DFT-PBEsol predicts that antisite disorder in VSi2 (P6222) (long-range order parameter 0.76, where 1 is ordered and 0 random, begun with parallel moments) has an RMS atomic displacement from lattice sites of 0.20 angstrom and a largest principal strain against the equal-volume perfect lattice in any cell, good to 2 points of 1.1 %.
DFT-PBEsol gives a random distribution of Mo on the Ti sublattice of TiN (titanium nitride) (Fm-3m, #225) (2.9 per 100 lattice sites, or 6% of the Ti sites) an RMS atomic displacement from lattice sites of 0.03 angstrom and a largest principal strain against the equal-volume perfect lattice in any cell, good to 2 points of 0.1 %.
DFT-PBEsol gives a random distribution of Ir on the Ni sublattice of NiSi (nickel monosilicide) (Pnma, #62) (3.1 per 100 lattice sites, or 6% of the Ni sites) an RMS atomic displacement from lattice sites of 0.04 angstrom and a largest principal strain against the equal-volume perfect lattice in any cell, good to 2 points of 0.8 %.
DFT-PBEsol predicts that antisite disorder in Al3Ti (I4/mmm) (D022 structure, long-range order parameter 0.89, where 1 is ordered and 0 random, begun with parallel moments) (remark: relaxed without spin) has an RMS atomic displacement from lattice sites of 0.04 angstrom and a largest principal strain against the equal-volume perfect lattice in any cell, good to 2 points of 1.4 %.
DFT-PBEsol predicts that a random distribution of Si on the Zr sublattice of ZrSi2 (zirconium disilicide) (Cmcm, #63) (11.8 per 100 lattice sites, or 35% of the Zr sites) (remark: the lattice partly rebuilt itself on relaxing; not fully relaxed) has an RMS atomic displacement from lattice sites of 0.54 angstrom and a largest principal strain against the equal-volume perfect lattice in any cell, good to 2 points of 2.2 %.
DFT-PBEsol gives randomly placed Si vacancies in Co2Si (Pnma) (6.2 per 100 lattice sites, or 19% of the Si sites, begun with parallel moments) (remark: not fully relaxed) an RMS atomic displacement from lattice sites of 0.17 angstrom and a largest principal strain against the equal-volume perfect lattice in any cell, good to 2 points of 2.0 %.
DFT-PBEsol gives a random distribution of Ni on the Si sublattice of Ni2Si (dinickel silicide) (Pnma, #62) (6.2 per 100 lattice sites, or 19% of the Si sites, begun with parallel moments) an RMS atomic displacement from lattice sites of 0.16 angstrom and a largest principal strain against the equal-volume perfect lattice in any cell, good to 2 points of 1.9 %.